DFT results

Task: estimate the r2SCAN+rVV10 result for Cl-substituted SrO-terminated tetragonal SrTiO3(001), initially bare, with 0.8 O per nm² each swapped for 2 Cl (1.21 nm² surface cell).
Answer: mean Bader charge (added Cl bonded to 4 Sr and 1 Ti) -0.84 e, mean Cl-Ti bond length (added Cl bonded to 4 Sr and 1 Ti) 3.086 Å and mean Cl-Sr bond length (added Cl bonded to 4 Sr and 1 Ti) 3.099 Å

Q: What does r2SCAN+rVV10 give for 4H-SiC(000-1) with each top C singly capped by H, 6.1 H per nm² of which are replaced by F (0.98 nm² surface cell) (remark: a rebuilt layer, which a real surface needn't reach; on the hexagonally stacked one of this polytype's two terraces)?
A: The mean Bader charge (added F bonded to 1 Si) is -0.88 e and the mean F-Si bond length (added F bonded to 1 Si) is 1.608 Å.